Calculated properties

At the PBEsol+DMFT level, MnIr3 (I4/mmm) shows a largest long-lived d-shell local moment in the paramagnetic state of 2.545 Bohr magnetons and a largest instantaneous d-shell magnetic moment of 3.047 Bohr magnetons.